{"formula": "YAc(CN2)3", "sg": "R3", "xc": "r²SCAN", "effective mass of electrons [m0]": 1.50}
{"formula": "titanium tungsten carbide (Ti2W2C3)", "sg": "C2/m, no. 12", "xc": "r²SCAN", "intraband plasma frequency [eV]": 4.10, "square root of the mean-square Fermi velocity [×10⁵ m/s]": 4.75, "ρ_0λ product [×10⁻¹⁶ Ω m²]": 14.8, "lowest Drude plasma frequency [eV]": 3.31, "maximum plasma energy ħω_p [eV]": 4.53, "ρλ product along the best axis [×10⁻¹⁶ Ω m²]": 12.4}
{"formula": "Mo1 Se6 Te2 W3", "sg": "P3m1, no. 156", "xc": "r2SCAN+rVV10", "energy above the ground-state hull [meV atom⁻¹]": 45, "energy of cohesion [eV per atom]": 4.86, "volumetric mass density [g/cm³]": 8.73, "formation energy with SOC [eV per atom]": -0.472}
{"formula": "SmRu2Si2", "sg": "I4/mmm", "xc": "r²SCAN", "ruthenium electric field gradient (V_zz) [×10²¹ V/m²]": 5.99, "(V_xx − V_yy)/V_zz at the Ru site": 0.00, "modulus of the ruthenium nuclear quadrupole coupling e²Qq/h [MHz]": 66.7, "highest NQR transition frequency for Ru [MHz]": 20.0, "silicon electric field gradient (V_zz) [×10²¹ V/m²]": 2.69, "(V_xx − V_yy)/V_zz at the Si site": 0.00}
{"formula": "Y7Ni5In6Ge3", "sg": "P-6", "xc": "r²SCAN", "average volume of yttrium atoms by Bader partitioning [Å3]": 16.2, "average volume of nickel atoms by Bader partitioning [Å3]": 18.6, "average volume of indium atoms by Bader partitioning [Å3]": 26.0, "average volume of germanium atoms by Bader partitioning [Å3]": 23.9}
{"formula": "Ce-Cr-Al compound CeCr2Al20", "sg": "Fd-3m, no. 227", "xc": "r2SCAN+SOC", "μ₀M_spin [T]": 0.09}
{"formula": "BaHgSiSe4", "sg": "Ama2", "xc": "r2SCAN+rVV10", "distance between the nearest silicon and selenium atoms [Å]": 2.25, "distance between the nearest mercury and selenium atoms [Å]": 2.55, "distance between the nearest barium and selenium atoms [Å]": 3.32}
{"formula": "cesium thallium neptunium bromide (Cs3Tl2NpBr9)", "sg": "P-3m1, no. 164", "xc": "r2SCAN+rVV10", "net spin moment [μ_B/atom]": 0.00}